Within HISS, an interstitial O2 molecule in amorphous InGaZnO4 of low density (4.75 g/cm³) (Fermi level at the conduction band minimum, against O2 gas) (remark: a learned potential made the glass; not checked against measurements, and a related check on crystals missed; without dispersion) is found to have a standard deviation over sites beside voids of the formation energy (charge 0) of 0.01 eV, a standard deviation over sites beside voids of the formation energy (charge -1) of 0.27 eV and a standard deviation over sites beside voids of the formation energy (charge -2) of 0.33 eV.